Computed values

Within BEEF-vdW, ZrTiZn4Al10 (P-1) (remark: doubtful: it includes the strain energy of another functional's geometry) is found to have a mixing enthalpy with respect to C2/m TiZn2Al5 and C2/m ZrZn2Al5 of 6.070 meV atom⁻¹.